H$_{2}$* dissociation to 2 H* on C$_{2}$H$_{5}$/Ru(0001) at a coverage of 5.9 C$_{2}$H$_{5}$/nm² (surface cell area 1.02 nm²) was studied in rev-vdW-DF2 (remark: this method missed its lab check on clean surfaces' barriers; getting through the layer probably has a higher barrier; no saddle, as the path falls straight to the products; the top lies below the separated reactants or products), where its maximum of the proposed path's energy profile (separately adsorbed products set to zero) equals 1.06 eV and its E$_{max}$(proposed path) − E(gas-phase reactant) equals -0.11 eV. Within r2SCAN+rVV10//rev-vdW-DF2, the reaction Mo((CH3)3CN)* → Mo* + (CH3)3CN* on Mo(110) precovered with 10.7 O per nm² (surface cell area 1.12 nm²) (remark: the same calculation in rev-vdW-DF2 missed its lab check on clean surfaces' barriers; the layer has a lower arrangement that the search missed; the layer rearranges into a higher form than its reference, and a lower one may exist; no saddle, and the path may rise further) is found to have a maximum of the proposed path's energy profile (separately adsorbed products set to zero) of 0.73 eV.